formula & space group & theory & electronic band gap at the r2SCAN+SOC level [eV] & measured \\
\hline
SnN$_2$F$_4$ & #2 & r2SCAN with spin–orbit coupling & 4.70 & - \\
α-dibismuth trimolybdenum dodecaoxide & - & r2SCAN with spin–orbit coupling & 2.72 & band gap 2.88 eV \\
Na6SnO5 & I4mm & r2SCAN with spin–orbit coupling & 2.46 & - \\
In$_4$SnSe$_8$ & #160 & r2SCAN with spin–orbit coupling & 0.11 & - \\
Mg$_6$Sn$_2$Ge & #71 & r2SCAN with spin–orbit coupling & 0.21 & - \\
TlBaPSe$_4$ & #11 & r2SCAN with spin–orbit coupling & 1.45 & - \\
C24H12F8I2N6O2 & P-1 & r2SCAN with spin–orbit coupling & 1.87 & - \\
BaYAuSe3 & P21/m & r2SCAN with spin–orbit coupling & 0.70 & - \\
C$_{20}$H$_{17}$GeN & #2 & r2SCAN with spin–orbit coupling & 4.21 & - \\
FrCdCl$_3$ & #221 & r2SCAN with spin–orbit coupling & 2.49 & - \\
Tl$_2$ThSnS$_4$ & #10 & r2SCAN with spin–orbit coupling & 0.93 & - \\
Ba$_5$Bi$_4$ & #64 & r2SCAN with spin–orbit coupling & 0.10 & - \\